Calculated properties

At the r²SCAN+rVV10 level, a bilayer of MoSSe (S-Mo-Se from the bottom) on MoSSe (Se-Mo-S from the bottom) in AbA BcB stacking (sites lettered from the bottom, anions in capitals, doped by two symmetric gates, carriers at 300 K, atoms held fixed) (remark: not checked against measurements) shows a fractional carrier population of layer 1 from the bottom at an n-type doping of 0.3×10¹³ cm⁻² of 0.82, a fractional carrier population of layer 2 from the bottom at an n-type doping of 0.3×10¹³ cm⁻² of 0.18, a fractional carrier population of layer 1 from the bottom at an n-type doping of 1×10¹³ cm⁻² of 0.69, a fractional carrier population of layer 2 from the bottom at an n-type doping of 1×10¹³ cm⁻² of 0.31, a fractional carrier population of layer 1 from the bottom at an n-type doping of 3×10¹³ cm⁻² of 0.59 and a fractional carrier population of layer 2 from the bottom at an n-type doping of 3×10¹³ cm⁻² of 0.41.

At the r²SCAN+rVV10 level, 4L WS2 (AbA/BcB/AbA/BcB) (sites labeled bottom to top, uppercase for anions, carriers induced equally by top and bottom gates, Fermi-Dirac occupations at 300 K, frozen geometry) (remark: not checked against measurements) shows a fractional carrier population of layer 1 from the bottom at an n-type doping of 0.3×10¹³ cm⁻² of 0.23, a fractional carrier population of layer 2 from the bottom at an n-type doping of 0.3×10¹³ cm⁻² of 0.24, a fractional carrier population of layer 3 from the bottom at an n-type doping of 0.3×10¹³ cm⁻² of 0.39, a fractional carrier population of layer 4 from the bottom at an n-type doping of 0.3×10¹³ cm⁻² of 0.13, a fractional carrier population of layer 1 from the bottom at an n-type doping of 1×10¹³ cm⁻² of 0.28 and a fractional carrier population of layer 2 from the bottom at an n-type doping of 1×10¹³ cm⁻² of 0.21.

At the r²SCAN+rVV10 level, a bilayer of α-In2Se3 (fourfold side down) on α-In2Se3 (fourfold side up) in AcBbA BcCaB stacking (sites lettered from the bottom, anions in capitals, doped by two symmetric gates, carriers at 300 K, atoms held fixed) (remark: not checked against measurements) shows a fractional carrier population of layer 1 from the bottom at an n-type doping of 0.3×10¹³ cm⁻² of 0.48, a fractional carrier population of layer 2 from the bottom at an n-type doping of 0.3×10¹³ cm⁻² of 0.52, a fractional carrier population of layer 1 from the bottom at an n-type doping of 1×10¹³ cm⁻² of 0.49, a fractional carrier population of layer 2 from the bottom at an n-type doping of 1×10¹³ cm⁻² of 0.51, a fractional carrier population of layer 1 from the bottom at an n-type doping of 3×10¹³ cm⁻² of 0.49 and a fractional carrier population of layer 2 from the bottom at an n-type doping of 3×10¹³ cm⁻² of 0.51.

At the rev-vdW-DF2 level, 4L-MoS2 with an AbA–BcB–CaC–AbA stacking sequence (sites labeled bottom to top, uppercase for anions, carriers induced equally by top and bottom gates, Fermi-Dirac occupations at 300 K, frozen geometry) (remark: not checked against measurements) shows a fractional carrier population of layer 1 from the bottom at an n-type doping of 0.3×10¹³ cm⁻² of 0.34, a fractional carrier population of layer 2 from the bottom at an n-type doping of 0.3×10¹³ cm⁻² of 0.40, a fractional carrier population of layer 3 from the bottom at an n-type doping of 0.3×10¹³ cm⁻² of 0.21, a fractional carrier population of layer 4 from the bottom at an n-type doping of 0.3×10¹³ cm⁻² of 0.05, a fractional carrier population of layer 1 from the bottom at an n-type doping of 1×10¹³ cm⁻² of 0.33 and a fractional carrier population of layer 2 from the bottom at an n-type doping of 1×10¹³ cm⁻² of 0.37.

At the r²SCAN+rVV10 level, an R-type MoSe2/WSe2 heterobilayer (MoSe2 on top) with AbA CaC stacking (site letters run upward, anions uppercase, layers constrained to equal in-plane lattice constants, doped between two symmetric gate electrodes, Fermi statistics at 300 K, nuclei fixed) (remark: not checked against measurements) shows a fractional carrier population of layer 1 from the bottom at an n-type doping of 0.3×10¹³ cm⁻² of 0.02, a fractional carrier population of layer 2 from the bottom at an n-type doping of 0.3×10¹³ cm⁻² of 0.98, a fractional carrier population of layer 1 from the bottom at an n-type doping of 1×10¹³ cm⁻² of 0.04, a fractional carrier population of layer 2 from the bottom at an n-type doping of 1×10¹³ cm⁻² of 0.96, a fractional carrier population of layer 1 from the bottom at an n-type doping of 3×10¹³ cm⁻² of 0.14 and a fractional carrier population of layer 2 from the bottom at an n-type doping of 3×10¹³ cm⁻² of 0.86.

At the DFT-LDA level, parallel-stacked bilayer MoSe2 in AbA BcB registry (sites labeled bottom to top, uppercase for anions, carriers induced equally by top and bottom gates, Fermi-Dirac occupations at 300 K, frozen geometry) (remark: not checked against measurements) shows a fractional carrier population of layer 1 from the bottom at an n-type doping of 0.3×10¹³ cm⁻² of 0.59, a fractional carrier population of layer 2 from the bottom at an n-type doping of 0.3×10¹³ cm⁻² of 0.41, a fractional carrier population of layer 1 from the bottom at an n-type doping of 1×10¹³ cm⁻² of 0.58, a fractional carrier population of layer 2 from the bottom at an n-type doping of 1×10¹³ cm⁻² of 0.42, a fractional carrier population of layer 1 from the bottom at an n-type doping of 3×10¹³ cm⁻² of 0.57 and a fractional carrier population of layer 2 from the bottom at an n-type doping of 3×10¹³ cm⁻² of 0.43.

According to rev-vdW-DF2, an antiparallel bilayer of PtS2 in AbC AcB stacking (sites lettered from the bottom, anions in capitals, doped by two symmetric gates, carriers at 300 K, atoms held fixed) (remark: not checked against measurements) has a fractional carrier population of layer 1 from the bottom at an n-type doping of 0.3×10¹³ cm⁻² of 0.42, a fractional carrier population of layer 2 from the bottom at an n-type doping of 0.3×10¹³ cm⁻² of 0.58, a fractional carrier population of layer 1 from the bottom at an n-type doping of 1×10¹³ cm⁻² of 0.42, a fractional carrier population of layer 2 from the bottom at an n-type doping of 1×10¹³ cm⁻² of 0.58, a fractional carrier population of layer 1 from the bottom at an n-type doping of 3×10¹³ cm⁻² of 0.43 and a fractional carrier population of layer 2 from the bottom at an n-type doping of 3×10¹³ cm⁻² of 0.57.